Simulation summary

Ti_Mg–v_Mg in MgO (charge +2, spin 1, about C2v symmetry, nucleus: Mg with 6 O at 2.00 to 2.24 Å, 2.24 Å from the atom with the most spin, mean of 2 alike) was studied in DD-PBE0 on HSE06 geometries (remark: HSE06, which gave the structure, may spread the hole too far; the isotropic part lacks core polarization), where its isotropic ²⁵Mg hyperfine coupling a equals 2.69 MHz and its axial ²⁵Mg hyperfine coupling b (A∥ = a + 2b) equals -0.44 MHz.
Mg on Si's site next to P on C's site in 4H-SiC in P63mc (4H polytype, charge 0, spin 1/2, on the quasi-cubic site of C and the quasi-cubic site of Si, about Cs symmetry, nucleus: Mg with 4 C at 2.03 to 2.53 Å and 1 P at 2.34 Å, part of the defect, 2.13 Å from the atom with the most spin) was studied in r2SCAN on HSE06 geometries (remark: the isotropic part lacks core polarization), where its isotropic ²⁵Mg hyperfine coupling a equals 2.04 MHz and its axial ²⁵Mg hyperfine coupling b (A∥ = a + 2b) equals -3.02 MHz.